{"compound": "cinnabar (HgS)", "system": "(10-10) surface, thickness t = 11.9 Å", "experiment": "bulk HgS (cinnabar (alpha), P3121): band gap 2.1 eV (direct)", "method": "DFT (PBEsol)", "calculated smallest direct gap [eV]": 1.572}
{"compound": "BN", "space_group": "#187", "system": "2D form, 2L", "experiment": "BN (cubic, F-43m): electron affinity -0.3 eV", "method": "DFT-LDA", "remark": "doubtful", "CBM depth below vacuum [eV]": 1.86}